DFT results

r2SCAN+rVV10 + harmonic transition-state theory on rescaled rev-vdW-DF2 geometries and vibrations predicts that near-surface diffusion of O deeper into Al/Rh-terminated RhAl(110) (O coverage 1.3 atoms/nm², from the most stable surface site to the most stable subsurface site up to 2.15 Å deep) (remark: not checked against measurements) has a log10 k (k in s⁻¹) at 200 °C of -26.5, a log10 k (k in s⁻¹) at 300 °C of -19.7 and a log10 k (k in s⁻¹) at 400 °C of -14.9.

RPBE + harmonic transition-state theory on rescaled rev-vdW-DF2 geometries and vibrations gives N out-diffusion at the Co/Si-terminated CoSi(100) surface (least strongly bound atom of the N adlayer (5.1 nm⁻², 4 per cell), from its lowest-energy site within 2.15 Å below the surface to its lowest-energy adsorption site, other adatoms remaining on the surface) (remark: not checked against measurements; magnetic, but relaxed without spin; the saddle leads to a state with a displaced host atom) a log10 k (k in s⁻¹) at 200 °C of 10.9, a log10 k (k in s⁻¹) at 300 °C of 11.4 and a log10 k (k in s⁻¹) at 400 °C of 11.6.

rev-vdW-DF2 + harmonic transition-state theory gives N out-diffusion at the Si/Ti-terminated Ti₅Si₃(0001) surface (2.1 N/nm², most stable site at 2.15–4.3 Å depth → most stable site at depth ≤ 2.15 Å) (remark: not checked against measurements) a log10 k (k in s⁻¹) at 200 °C of -22.0, a log10 k (k in s⁻¹) at 300 °C of -15.9 and a log10 k (k in s⁻¹) at 400 °C of -11.6.

r2SCAN+rVV10 + harmonic transition-state theory on rescaled rev-vdW-DF2 geometries and vibrations gives Si migration at Cu(100) (toward the bulk) (1.7 Si per nm², inward diffusion, most stable site on the surface to most stable site at 2.15–4.3 Å depth) (remark: not checked against measurements; a whole plane shifted sideways, so it may depend on the slab's size; the saddle leads to a state with a displaced host atom) a log10 k (k in s⁻¹) at 200 °C of -18.6, a log10 k (k in s⁻¹) at 300 °C of -13.1 and a log10 k (k in s⁻¹) at 400 °C of -9.3.

r2SCAN+rVV10 + harmonic transition-state theory on rescaled rev-vdW-DF2 geometries and vibrations gives N penetration into stepped Mo(321) (N overlayer of areal density 5.4 nm⁻² (3 atoms per cell), most weakly held atom penetrating from its optimal site on the surface to its optimal site no more than 2.15 Å beneath it, remainder left adsorbed) (remark: not checked against measurements; a whole plane shifted sideways, so it may depend on the slab's size; the highest saddle may be that of a move along the surface; the saddle leads to a state with another adatom moved) a log10 k (k in s⁻¹) at 200 °C of -7.7, a log10 k (k in s⁻¹) at 300 °C of -4.1 and a log10 k (k in s⁻¹) at 400 °C of -1.5.

RPBE + harmonic transition-state theory on rescaled rev-vdW-DF2 geometries and vibrations gives Si out-diffusion at the Pt(111) surface (2.1 silicon atoms per square nanometer, reaching the best surface site from the best buried site no deeper than 2.15 Å) (remark: not checked against measurements; metastable, as a structure with a displaced host atom lies lower; a lower route may have been missed; a lower minimum on the inner side makes the barrier from there higher; the saddle leads to a state with a displaced host atom) a log10 k (k in s⁻¹) at 200 °C of 7.0, a log10 k (k in s⁻¹) at 300 °C of 8.1 and a log10 k (k in s⁻¹) at 400 °C of 8.8.

r2SCAN+rVV10 + harmonic transition-state theory on rescaled rev-vdW-DF2 geometries and vibrations predicts that outward migration of hydrogen at the aluminum-terminated θ-CuAl₂(001) surface (1.4 H atoms per nm², from the lowest-energy site 2.15–5 Å below the surface to the lowest-energy site up to 2.15 Å below it, without tunneling) (remark: not checked against measurements) has a log10 k (k in s⁻¹) at 200 °C of 10.1, a log10 k (k in s⁻¹) at 300 °C of 10.6 and a log10 k (k in s⁻¹) at 400 °C of 11.0.

BEEF-vdW + harmonic transition-state theory on rescaled rev-vdW-DF2 geometries and vibrations gives outward diffusion of F at the Ru(10-10) surface (1.4 F atoms/nm², from its most stable site 2.15 to 4.3 Å deep to that up to 2.15 Å deep) (remark: not checked against measurements) a log10 k (k in s⁻¹) at 200 °C of 3.7, a log10 k (k in s⁻¹) at 300 °C of 5.3 and a log10 k (k in s⁻¹) at 400 °C of 6.4.

rev-vdW-DF2 + harmonic transition-state theory predicts that F out-diffusion at the Pd(111) surface (the most weakly bound atom of an adsorbed layer of 5.0 F atoms/nm² (3 per cell), with the others left on the surface, from its most stable site 2.15 to 4.3 Å deep to that on the surface) (remark: not checked against measurements; a host atom moved far off its site; the saddle leads to a state with a displaced host atom) has a log10 k (k in s⁻¹) at 200 °C of 6.1, a log10 k (k in s⁻¹) at 300 °C of 7.3 and a log10 k (k in s⁻¹) at 400 °C of 8.2.

BEEF-vdW + harmonic transition-state theory on rescaled rev-vdW-DF2 geometries and vibrations predicts that outward diffusion of C at the Si/Ti-terminated TiSi(210) surface (axes b < c < a, 1.0 C atoms/nm², from its most stable site 2.15 to 4.3 Å deep to that up to 2.15 Å deep) (remark: not checked against measurements) has a log10 k (k in s⁻¹) at 200 °C of -2.1, a log10 k (k in s⁻¹) at 300 °C of 0.6 and a log10 k (k in s⁻¹) at 400 °C of 2.4.

transition-state theory on r2SCAN+rVV10 predicts that the reaction Si-Si + HCl → Si-Cl + H-Si of one molecule with one Si-Si bond in silicon-rich hydrogenated amorphous silicon nitride (SiN:H) with 13% H (modelled as Si52N56H16) (at one 2.28 Å bond picked as typical, with the attacked Si bonded to 2 N and 2 Si, and the leaving Si to 2 N and 2 Si at angles of 86°, 102° and 119° to the bond) (remark: not checked against measurements; the glass is a bond-switching model; other bonds change too; may be several orders of magnitude too high; the highest of 2 saddles; the attacked bond doesn't fully break; no tunnelling or back reaction) has a log₁₀ of the elementary-step rate constant in s⁻¹ once the molecule has reached the bond, at 25 °C of -5.1 and a log10 of the number of reactions per bond per second at 25 °C when equilibrated with the gas at 1 bar of -17.5.

BEEF-vdW + harmonic transition-state theory on rescaled rev-vdW-DF2 geometries and vibrations predicts that F migration at W(110) (toward the bulk) (F overlayer of areal density 10.5 nm⁻² (6 atoms per cell), most weakly held atom penetrating from its optimal site on the surface to its optimal site no more than 2.15 Å beneath it, remainder left adsorbed) (remark: not checked against measurements; the saddle leads to a state with another adatom moved) has a log10 k (k in s⁻¹) at 200 °C of -43.8, a log10 k (k in s⁻¹) at 300 °C of -34.0 and a log10 k (k in s⁻¹) at 400 °C of -27.1.